Computed values

LDA run on half-Heusler HfPtGe [F4̄3m, No. 216] finished: electron effective mass = 1.02 m_e
r²SCAN run on Nowotny–Juza LiZnP finished: electron effective mass = 0.32 m_e
optB86b-vdW run on rock-salt SrS [Fm-3m], +1% uniaxial strain along [001] (remark: doubtful) finished: electron effective mass = 0.41 m_e
GGA-PBEsol run on zinc-blende SiC, uniaxial [110] strain of +1.6% (remark: doubtful: differences from other cells or methods may come from unequal k-meshes, smearings or other settings) finished: electron effective mass = 0.29 m_e [experiment: unstrained SiC (zincblende, F-43m): electron mass = 0.31 m_e]